DFT results

- B-doped wurtzite GaN with B on 4.17% of cation sites, (0001) film, in-plane biaxial strain -2%, a single quasi-random Ga46B2N48 configuration: r2SCAN+rVV10 (remark: not checked against measurements) c-axis longitudinal acoustic velocity with piezoelectric stiffening 8.54 km s⁻¹
- NH2-terminated α-cristobalite SiO2(101) (4.9 NH2/nm²), band of the antisymmetric C-H stretch of CH3 bonded to N (the lower in wavenumber of 2 such; 3 modes per cell) at the reacting site after the step N-H* + Hf(NEtMe)4 → N-Hf(NEtMe)3* + HNEtMe, 1.6 nm² per periodic cell: r2SCAN+rVV10 (remark: such values missed their lab check in r2SCAN+rVV10; one of several forms of this termination; the product may have lower forms) harmonic vibrational frequency (intensity-weighted average) 2965 1/cm, Morse-corrected vibrational frequency 2835 1/cm, vibrational wavenumber in the harmonic approximation with hydrogen exchanged for deuterium 2194 1/cm
- non-crystalline Zr2Al2O7, one H2O molecule, solute at rest in its lowest-energy site in one amorphous cell, centred 2.37 Å from the nearest atom of the solute-free host, minimum solute–host separation r(H–O) = 1.56 Å: r2SCAN+rVV10 (remark: a learned potential made the glass; for the intact gas, which may also react with the glass) net charge of the molecule from Bader analysis -0.08 e, length of the molecule's longest bond 1.009 angstrom, maximum atomic displacement of the glass 0.20 angstrom, strain energy of the glass network 0.51 eV
- a-Al2O3 slab with 7.2 surface OH per nm², (dimethylamino)trimethylsilane adsorbed, 1.11 nm² supercell, gas pressure 10 Pa: transition-state theory on rev-vdW-DF2//r2SCAN+rVV10 (remark: not checked against measurements; one patch of a glass that a learned potential made; the slab has a lower form) log10 of the equilibrium fractional coverage by the intact molecule at 250 °C, ignoring reactions -7.3
- TiSi2 in Fddd, self-supporting film (orientation (001), thickness 0.64 nm), a < b < c setting, 3 atomic layers thick, ordered N adlayer on the top surface at 5.1 atoms/nm², T = 300 K, transport along [100]: RPBE on rescaled r2SCAN geometries (remark: not checked against measurements) ballistic conductance per width G/W at -0.2 eV relative to the Fermi level 3.91 G₀/nm, ballistic conductance per width G/W at -0.1 eV relative to the Fermi level 3.73 G₀/nm, ballistic conductance per width G/W at +0.1 eV relative to the Fermi level 3.93 G₀/nm, ballistic conductance per width G/W at +0.2 eV relative to the Fermi level 4.86 G₀/nm
- amorphous Si3N4 with 4.3 NH2 and 4.3 NH per nm², reaction N-H* + Ru(tmm)(CO)3 → N-Ru(CO)3(tmm·H)* (Ru(tmm)(CO)3 = tricarbonyl(trimethylenemethane)ruthenium) at a full inhibitor layer of dichlorodimethylsilane (bound by SiMe2Cl2 + H* → SiC2H6Cl* + HCl; 2.6 per nm²), less one molecule per cell,, 1.16 nm² cell: rev-vdW-DF2//r2SCAN+rVV10 (remark: not checked against measurements; from a constrained structure, not a true saddle; its edge-sharing tetrahedra may be unusually reactive; one patch of a glass that a learned potential made; the slab has a lower form; the true top may be higher) transition-state energy relative to the separated reactants 0.69 eV, activation energy Ea referenced to the adsorbed state 1.21 eV, shift of the transition-state energy by the inhibitor, inhibited less uninhibited surface, each at its best site 0.30 eV
- Langmuir–Hinshelwood reaction of Ta(NH)Br4* with H* yielding Ta(NH)Br3* and HBr* on N-terminated epsilon-TaN(10-11): optB88-vdW//rev-vdW-DF2 (remark: the same calculation in rev-vdW-DF2 missed its lab check; only an estimate, as no saddle converged; the top lies below the separated reactants or products) energy barrier measured from the isolated adsorbed reactants 1.71 eV
- 6-cation-layer brookite TiO2(100) slab in vacuum, hkl in the 9.2 × 5.4 × 5.1 Å cell setting, NH-for-O substitution at 1 per 28 Å² on each face: PBEsol on r2SCAN+rVV10 geometries (remark: not checked against measurements) γ_surf (mean of both faces, relative to the crystal and free NH3 and H2O at 0 K) 1.64 J/m^2, surface functionalization energy per O replaced by NH (from the bare film, reactant NH3, byproduct H2O, negative if downhill) 1.099 eV
- aqueous cleavage of the Si-O bond of SiH2(OSiH3)-OSiH3 (a cluster model of hydrogen silsesquioxane) by acid hydrolysis with H3O⁺, plus 3 explicit H2O, etchant conc. 1 M, proceeding associatively: PBE0-D3(BJ)/SMD//B3LYP-D4 (remark: this method missed its lab check; probably too high, as the hydronium must stay beside the bond) maximum Gibbs energy rise from the reactants or any minimum to a later transition state at 25 °C 79.6 kJ mol⁻¹, common logarithm of the transition-state theory (TST) rate per bond per second in 1 molar etchant at 25 °C -1.1
- cleavage of the Si-Cl bond in SiCl(OH)2-Cl by aqueous F⁻, plus 3 explicit H2O, etchant conc. 1 M, proceeding associatively: LC-ωPBE-D3(BJ)/SMD//B3LYP-D4 (remark: this method missed its lab check) maximum Gibbs energy rise from the reactants or any minimum to a later transition state at 25 °C 38.6 kJ mol⁻¹, common logarithm of the transition-state theory (TST) rate per bond per second in 1 molar etchant at 25 °C 6.0
- W(110)/a-SiO2/W(110) stack with 1.8 extra O atoms per nm², W atom (bonded to 14 W at 2.72 to 3.17 Å; 4.4 Å into the electrode from the electrode's outer plane) in a stack: LAK ΔSCF on r2SCAN geometries (remark: atoms' shifts narrowly missed their lab check; one small model of the interface; the stack has a lower, rebuilt form) W 4f7/2 core-level binding energy referenced to EF and calibrated against one experimental peak 31.18 eV, W 4f core-level shift (CLS) with respect to the mean line inside the electrode 0.00 eV
- bare W(110), reaction HfCp(NMe2)3 → C11H22HfN3* + H* (by C-H scission; HfCp(NMe2)3 = (cyclopentadienyl)tris(dimethylamido)hafnium) at a full inhibitor layer of ethanethiol (bound by EtSH → C2H5S* + ½ H2; 6.1 per nm²), less one molecule per cell,, 1.48 nm² cell, gas at 10 Pa: transition-state theory on r2SCAN+rVV10 (remark: not checked against measurements; a product has no bond to the surface, and might desorb; assumes that the H is carried off; with estimated vibrations) log10 of the net rate per site in s⁻¹ at 150 °C, ignoring competing reactions -9.0, log10 of the net rate per site in s⁻¹ at 250 °C, ignoring competing reactions -8.7, log10 of the net rate per site in s⁻¹ at 350 °C, ignoring competing reactions -8.4
- amorphous In-Ga-Zn oxide (In:Ga:Zn = 5:1:6), O atom (bonded to 1 In and 3 Zn at 1.96 to 2.15 Å), defect-free, quenched sample 1: LAK on r2SCAN geometries (remark: such values missed their lab check; a learned potential made the glass) ¹⁷O quadrupolar coupling constant C_Q 3.11 MHz
- isolated slab with 6 metal-atom layers built from bulk antipolar Pbca Hf0.5Zr0.5O2 in the (001) orientation, -1.5% equibiaxial strain, adsorbate-free, plane-by-plane Hf/Zr alternation, hkl relative to a 10.0 × 5.2 × 5.1 Å cell: r2SCAN+rVV10 (remark: not checked against measurements) average metal–oxygen bond distance for surface O bonded to 2 cations 1.98 angstrom, average Bader charge of surface O_2c -1.22 e, average metal–oxygen bond distance for surface O bonded to 3 cations 2.11 angstrom, average Bader charge of surface O_3c -1.29 e, average metal–oxygen bond distance for surface O bonded to 4 cations 2.17 angstrom, average Bader charge of surface O_4c -1.33 e
- gaseous ZnEt2(OMe2), name: (dimethyl ether)diethylzinc: PBE0-D3(BJ)//ωB97X-D3(BJ) (remark: not checked against measurements; more diffuse functions might bind the anion more; the ion is at best metastable; a dipole-bound anion wouldn't show in this basis) adiabatic electron affinity EA_ad (anion fragments into a weakly bound complex) -0.42 eV
- cyclo[CH2CHCHCHCHCH] adsorbed on Mo/Si-terminated tetragonal MoSi2(110): rev-vdW-DF2 (remark: this method missed its lab check) ΔE_form (ref. CH4(g) and H2(g)) 5.19 eV
- InGaZnO4 (R3m) with Ta on 11.1% of the In sites (1.4×10²¹ cm⁻³), crystal with Ga and Zn in separate layers, periodic array of neutral dopants, at the undoped r2SCAN lattice: r2SCAN meta-GGA (remark: not checked against measurements) average relative change in lattice parameter for an unconstrained cell 0.307 %, eigenstrain along the c axis 0.419 %, strain normal to the c axis if the cell were allowed to relax 0.251 %, ratio of linear lattice strain to dopant concentration, ε/N 2.25 Å³, calculated band gap change due to dopant-induced lattice strain alone -0.038 eV
- the reaction Mo((CH3)3CN)2(N(CH3)2)2* + O* → Mo((CH3)3CN)2(CH3NCH2)(N(CH3)2)* + OH* on Mo(111): RPBE//rev-vdW-DF2 (remark: this method puts whole depositions too far uphill) reaction energy with each species adsorbed separately -0.31 eV
- reaction Ru(dmbd)(CO)3* → Ru(CO)3* + dmbd* on Ru(10-11), dmbd: 2,3-dimethylbutadiene: RPBE//rev-vdW-DF2 (remark: it probably has a faster way to split; only an estimate, as no saddle converged) intrinsic activation energy of the surface step, from the adsorbed reactant 0.56 eV, transition-state energy referenced to the vapour-phase reactant -0.93 eV
- a-HfO2 slab with 6.7 surface OH per nm², reaction O-H* + HfCp(NMe2)3 → O-Hf(C5H5)(NMe2)2* + HNMe2 (HfCp(NMe2)3 = (cyclopentadienyl)tris(dimethylamido)hafnium) at a full inhibitor layer of aniline (bound by aniline + OH* → C6H6N* + H2O; 4.2 per nm²), in-plane cell area 1.19 nm²: optB88-vdW//r2SCAN+rVV10 (remark: not checked against measurements; a surface atom is drawn up, over an unknown barrier; one patch of a glass that a learned potential made) overall energy change of reaction from isolated reactants to isolated products 0.61 eV
- F-covered TiN(100) at a coverage of 16.8 F atoms/nm², starting from the clean surface, removal of one surface atom as TiF4(g), 0.71 nm² slab cell: r2SCAN+rVV10 (remark: not checked against measurements; a rebuilt layer, which a real surface needn't reach; an upper bound; the slab may be too thin) E_rem, lowest value among the sites found, any ligands sourced from the surface 5.21 eV
- Cl-saturated Si(001)-(2×1) surface, reaction AsH3(g) + Cl* → AsH2* + HCl(g) (exchange with a surface group; the two bonds swap partners) at a surface Ge atom next to Si, A_cell = 2.36 nm²: transition-state theory on r2SCAN+rVV10 (remark: not checked against measurements) log10 of the barrier-crossing rate in s⁻¹ per vacant site from the gas phase at 400 °C and 1 Torr -2.8, log10 of the barrier-crossing rate in s⁻¹ per vacant site from the gas phase at 600 °C and 1 Torr -1.5, log10 of the barrier-crossing rate in s⁻¹ per vacant site from the gas phase at 800 °C and 1 Torr -0.6, log10 of the barrier-crossing rate in s⁻¹ per vacant site from the gas phase at 1000 °C and 1 Torr 0.0
- SiMe3(NMe2) adsorbed on 4H-SiC(0001), with one H on each top Si atom, coverage 1.02 per nm², intact: HSE06-D3//r2SCAN+rVV10 (remark: not checked against measurements) adsorbate binding energy Eb (more negative = stronger binding) -0.56 eV
- amorphous In-Ga oxide (In:Ga = 1:1), O atom (bonded to 3 In and 1 Ga; 2.88 Å from the defect) at an O vacancy holding one H (charge +1; as H on metal; the missing O was bonded to 3 In; nearest metals In at 2.0 Å, In at 2.1 Å, In at 2.5 Å, Ga at 3.2 Å and In at 3.5 Å): r2SCAN meta-GGA (remark: not checked against measurements; a learned potential made the glass; without the cell's charged background, about 0.2 eV higher per unit of positive charge; with the core hole its sign may differ) initial-state O 1s core-level binding energy shift relative to the O average in the defect-free film 0.18 eV, initial-state oxygen 1s core-electron binding energy minus that of the same atom without the defect 0.13 eV
- silicon–bromine bond cleavage by HF in aqueous media on a halogen-etched silicon surface modeled as a Si(SiH3)3–Br cluster, plus 3 explicit H2O, etchant conc. 1 M, proceeding associatively: ωB97M-V/SMD//B3LYP-D4 (remark: this method missed its lab check; rough, as its top isn't a saddle) ΔG‡ component at 25 °C from the electronic energy in vacuum 149.2 kJ mol⁻¹, contribution of implicit solvation to the free energy of activation at 25 °C -102.0 kJ mol⁻¹, ΔZPE term of the free-energy barrier ΔG‡ at 25 °C -3.3 kJ mol⁻¹, thermal enthalpy part of the Gibbs energy barrier at 25 °C 0.3 kJ mol⁻¹, entropy correction (-TΔS) to the Gibbs activation energy at 25 °C -3.8 kJ mol⁻¹
- the reaction Al(CH3)I2* → AlI2* + CH3* on Al-terminated γ-TiAl(110): harmonic transition-state theory on RPBE//rev-vdW-DF2 200 °C forward rate constant, log10(k/s⁻¹) 9.0, 300 °C forward rate constant, log10(k/s⁻¹) 9.5, 400 °C forward rate constant, log10(k/s⁻¹) 9.9, log10 of the site-normalized backward rate constant in s⁻¹ at unit coverages, 300 °C 9.5, log10 γ at 300 °C, γ = reaction probability per gas-surface collision -0.2
- protolytic elimination of HCl from GeCl4 + HCOOH to form GeCl3OCHO in the gas phase: transition-state theory with Eckart tunneling on CCSD(T)//ωB97X-D3(BJ) (remark: the same calculation in ωB97M-V missed its lab check on rates; its basis overbinds saddles with such heavy atoms, so the barrier is probably too low) log₁₀ of the rate coefficient in cm³ molecule⁻¹ s⁻¹ at 100 °C in the high-pressure limit -26.0, log₁₀ of the rate coefficient in cm³ molecule⁻¹ s⁻¹ at 200 °C in the high-pressure limit -23.5, log₁₀ of the rate coefficient in cm³ molecule⁻¹ s⁻¹ at 300 °C in the high-pressure limit -21.9, log₁₀ of the rate coefficient in cm³ molecule⁻¹ s⁻¹ at 400 °C in the high-pressure limit -20.7
- gas-phase dissociation AlMe2(NHtBu)⁻ → AlMe(NHtBu)⁻ + CH3: ωB97M-V//ωB97X-D3(BJ) (remark: not checked against measurements; the ion is at best metastable) D(0 K) 2.27 eV
- clean GaN(0001)-2×2 with Ga adatoms, strained by −3.0% in its plane, neutral Al atom on Ga's site, in-plane supercell area 0.99 nm²: r2SCAN+rVV10 Bader charge of the Al atom (in an adatom's place) 1.06 e, Bader charge of the Al atom (in the top atomic layer (a site that bears an adatom)) 2.29 e, Bader charge of the Al atom (in the top atomic layer (a threefold site)) 2.45 e, Bader charge of the Al atom (in the third atomic layer) 2.50 e, Bader charge of the Al atom (in the fifth atomic layer) 2.50 e
- Si in Fd-3m, recoiling Si atom, bonded to 4 Si, 144-atom cell at 0 K, kicked about 3° off [221], 19° from pointing at a bonded neighbour, on a line that passes 0.8 Å from the Si atom 2.2 Å ahead: r2SCAN molecular dynamics (remark: not checked against measurements; may be too low, as the damage wasn't relaxed; from the kinematics of one head-on collision with a free atom) E_min of H ions to transfer Ed (any surviving defect) 112 eV, E_min of He ions to transfer Ed (any surviving defect) 34.3 eV, E_min of B ions to transfer Ed (any surviving defect) 18.7 eV, E_min of F ions to transfer Ed (any surviving defect) 15.6 eV, E_min of Ar ions to transfer Ed (any surviving defect) 15.5 eV, E_min of As ions to transfer Ed (any surviving defect) 18.9 eV
- Sc-doped wurtzite GaN with Sc on 20.8% of cation sites, fully relaxed Ga38Sc10N48 supercell, one special quasi-random structure: r2SCAN meta-GGA (remark: not checked against measurements) c-axis longitudinal acoustic velocity with piezoelectric stiffening 7.50 km s⁻¹
- NH2O⁻ attack on a SiF3-OSi(OH)3 cluster representing SiO2 with Si–O bond rupture in aqueous medium, plus 3 explicit H2O, etchant conc. 1 M, proceeding associatively: ωB97M-V/C-PCM//B3LYP-D4 (remark: this method missed its lab check; the change with temperature is unreliable) common logarithm of the transition-state theory (TST) rate per bond per second in 1 molar etchant at 80 °C 4.6